DFT results

compound; functional; reactant W-C distance to the leaving group [Å]; sum of Wiberg-Mayer bond orders to the leaving ligand; relaxed bond force constant k_relaxed for the bond that dissociates [N/m]; q_Bader(LG), reactant (LG = leaving group) [e]; electronic dissociation energy with fragments kept at their geometries in the reactant [kJ/mol]
gas-phase reaction W(iPr)F5 → WF5 + iPr; PBE0-D3(BJ); 2.126; 0.85; 196; -0.11; 284